Within HSE06 hybrid DFT, a (11-20) slab of CuMg<sub>2</sub>Ca<sub>2</sub> (slab thickness of about 8 Å, indexed in the ordered cell, Ca atoms nearest the surface replaced with Li) is found to have a calculated band-gap energy of 0.00 eV.